Simulation summary

Q: What does transition-state theory on r²SCAN+rVV10 give for MoO2Cl2 adsorbed on a full inhibitor layer of 1-hexyne (bound by BuCCH → C6H9* + ½ H2; 5.9 per nm²) on bare Mo(110) (1.54 nm² cell, gas at 10 Pa) (remark: not checked against measurements; with estimated vibrations)?
A: The log10 of the equilibrium fractional coverage of the molecular (non-dissociated) precursor state at 400 °C, ignoring its reactions is -9.9.

Task: estimate the hybrid DFT (HSE06) result for oxygen vacancy in 1:3:2 amorphous In-Ga-Zn oxide (In:Ga:Zn cation ratio) (168-atom model no. 5) (remark: a learned potential made the glass; not checked against measurements).
Answer: effective long-range hopping barrier with the deepest site as energy zero, charge +2 1.61 eV

Task: estimate the HSE06 on r²SCAN geometries result for a Ga atom (bonded to 5 O at 1.89 to 2.15 Å) in non-crystalline In–Ga–Zn oxide with [In]:[Ga]:[Zn] = 10:1:1 (defect-free, melt-quenched sample 2) (remark: such values missed their lab check; a learned potential made the glass).
Answer: ⁷¹Ga C_Q 15.6 MHz

Task: estimate the HSE06 on r²SCAN geometries (VASP) result for Ge on C's site at the intrinsic stacking fault on (111) in SiC (F-43m) (charge 0, relative to its site in the bulk) (remark: not checked against measurements).
Answer: site energy E$_{site}$ in hexagonal (ABA) stacking at a distance of 0.3 Å from the central plane of the fault in the anion-face direction -0.025 eV and relative energy of the site with local hexagonal stacking 2.2 Å from the fault midplane on the cation-face side -0.015 eV